DFT results

RP-type layered perovskite Sr<sub>5</sub>Hf<sub>4</sub>O<sub>13</sub>, stress-free, space group Cmc21, the ideal Ruddlesden-Popper cell's axes a ≤ b, single domain at 0 K and fixed strain by LDA (remark: not checked against measurements) => static dielectric constant along a 26.6, ε<sub>b</sub>(0) 26.6, static relative permittivity along the c axis 20.8
hexagonal lanthana (No. 164), Ni incorporated on the La sublattice, charge -1, spin 1, about C3v symmetry, nucleus: La with 7 O at 2.33 to 2.80 Å, 3.32 Å from the atom with the most spin, mean of 3 alike by DD-PBE0 on HSE06 geometries => Voronoi atomic spin population ρ 0.000 electrons
wurtzite aluminum nitride (No. 186), Ag incorporated on the Al sublattice, net spin 3 μB at charge +1 and 2 μB at charge 0 by r2SCAN (remark: such barriers missed their lab check, and real ones can be far lower) => hole capture barrier E<sub>b</sub> (classical, CCD, initial charge state q = 0) 0.01 eV, Marcus hole-capture barrier, q = 0 0.01 eV
sapphire (aluminum oxide), defect pair of an interstitial H atom and F incorporated on the O sublattice, net spin 1 μB at charge +3 and 0 μB at charge +2, in a metastable form at charge +3 by HSE06 (remark: the pair isn't bound at some charges; such energies were too low in their lab check) => vertical emission energy for radiative capture of an electron by the defect in charge state +3 6.42 eV, vertical photoionization energy for hole emission from charge state +3 1.69 eV
amorphous indium gallium zinc oxide (In:Ga:Zn = 2:1:2 in atomic ratio) with interstitial hydrogen, 161-atom sample no. 7 by HSE06 (relaxed in HSE06) + transition-state theory with r2SCAN prefactors (remark: a learned potential made the glass; the activation energy is too high, to judge by measurements) => activation energy for defect diffusion (charge +1, 100–400 °C) 1.23 eV, log₁₀(D₀ / cm² s⁻¹) for charge state +1, 100–400 °C -1.1
ferroelectric o-phase (Pca21) Hf<sub>0.5</sub>Zr<sub>0.5</sub>O<sub>2</sub> (001) layer between two grounded Ta-terminated TaN (111) contacts, 8 cation planes thick, ordered alloy, rock-salt TaN strained to fit the film, abrupt single-domain model, polarization counted from cubic fluorite, with 1/2 O removed for each outermost cation at its top interface, polarized toward the top interface by HSE06 band edges on the r2SCAN+rVV10 line-up (remark: this method missed its lab check; an electrode reconstructed) => n-type Schottky barrier with polarisation pointing away from the interface 1.39 eV, Φ<sub>n</sub> (P pointing toward the interface) 0.99 eV, hole SBH at the interface on the tail side of the polarization vector 4.37 eV, φ<sub>Bp</sub> at the interface where P points from the film into the electrode 4.77 eV
zincblende SiGe (No. 216), Cu incorporated on the Si sublattice, an ordered alloy, net spin 1 μB at charge 0 and 0 μB at charge -1 by HSE06 (remark: the spin is unsure; a lower electronic state was found; such values missed their lab check) => accepting-mode phonon energy ħΩ for charge state 0, along the 0/-1 configuration coordinate 9 meV, E(q = -1, R<sub>eq</sub> of q = 0) − E(q = -1, R<sub>eq</sub> of q = -1) 0.22 eV, S<sub>HR</sub> in charge state -1, from the geometry of charge state 0 17, accepting-mode phonon energy ħΩ for charge state -1, along the 0/-1 configuration coordinate 12 meV
near-interface Ga vacancy, Al<sub>2</sub>O<sub>3</sub> on As-terminated (001) In<sub>0.5</sub>Ga<sub>0.5</sub>As, 5.4 Å into the In0.5Ga0.5As from interface 1, the upper As-terminated (001) face of In0.5Ga0.5As against Al2O3, at a site bonded to 4 As, Fermi level at the VBM of In0.5Ga0.5As, against α-Ga by HSE06 (remark: one site in one model; not converged with the cell's size; a hybrid's energy for a metal is a doubtful reference; not checked against measurements) => ΔH<sub>f</sub> (q = -1) 3.49 eV
amorphous ZrO<sub>2</sub> on an amorphous Al<sub>2</sub>O<sub>3</sub> substrate, O atom (bonded to 3 Zr at 2.01 to 2.17 Å; 2.4 Å from the defect's centre; 1.5 Å into the amorphous ZrO2 from the interface) at an O vacancy (charge -1; spin moment 1 μB; 0.1 Å into the amorphous Al2O3 from the interface) in a stack by PBEsol ΔSCF on HSE06 geometries (remark: atoms' shifts narrowly missed their lab check; one small model of the interface) => O 1s binding-energy shift excluding final-state screening, vs. the same atom with no defect 0.02 eV, screening part of the defect-induced O 1s core-level shift (same atom, with vs. without the defect) 0.01 eV
NH<sub>4</sub>⁺-assisted Hf–O cleavage by aqueous HF<sub>2</sub>⁻ in the Hf(OH)<sub>3</sub>-OHf(OH)<sub>3</sub> model of HfO<sub>2</sub>, 3 further explicit waters, etchant at 1 mol/L, its parts already together, a path on which the metal first binds the new group by LC-ωPBE-D3(BJ)/SMD//B3LYP-D4 (remark: this method missed its lab check; the change with temperature is unreliable; the metal has fewer neighbors than in many solids, so may react far more easily than its film; the metal may hold too few waters; ωB97M-V's barriers on metals are below measured ones; forms with a further bridge, which can be much lower, were left out) => log10(k<sub>Eyring</sub>/s⁻¹) per bond at 80 °C with 1 mol/L pre-associated etchant 4.9
a-HfO<sub>2</sub>/ML-WS<sub>2</sub>, Hf atom (bonded to 5 O at 1.92 to 2.17 Å; 2.3 Å from the defect's centre; 6.7 Å into the amorphous HfO2 from the interface) at an O vacancy (charge 0; 5.2 Å into the amorphous HfO2 from the interface) in a stack by PBEsol ΔSCF on HSE06+D3(BJ) geometries (remark: atoms' shifts narrowly missed their lab check; one small model of the interface; the frozen core made Hf's shifts 21% too large in test molecules) => defect-induced shift in the Hf 4f binding energy of the same atom -0.52 eV, Hf 4f binding-energy shift excluding final-state screening, vs. the same atom with no defect -0.21 eV, screening part of the defect-induced Hf 4f core-level shift (same atom, with vs. without the defect) -0.31 eV
Mo atom dissolved interstitially in amorphous Y<sub>2</sub>Si<sub>2</sub>O<sub>7</sub>, charge +4, mean over cells' lowest sites by r2SCAN (remark: this method missed its lab check; a learned potential made the glass) => distance from Mo to its nearest neighbor 1.96 Å